Calculated properties

a 3-layer stack of GaSe in AbbA CaaC AccA stacking (sites lettered from the bottom, anions in capitals) was studied in DFT (LDA) (remark: not checked against measurements), where its spacing between the facing atomic planes of layers 1 and 2 (from the bottom) equals 3.096 Å and its spacing between the facing atomic planes of layers 2 and 3 (from the bottom) equals 3.144 Å. Within optB86b-vdW, a 4-layer stack of H-MoTe2 in AbA BaB AcA CaC stacking (bottom-up stacking notation, uppercase anions) (remark: not checked against measurements) is found to have a spacing between the facing atomic planes of layers 1 and 2 (from the bottom) of 3.408 Å, a spacing between the facing atomic planes of layers 2 and 3 (from the bottom) of 3.453 Å and a spacing between the facing atomic planes of layers 3 and 4 (from the bottom) of 3.405 Å.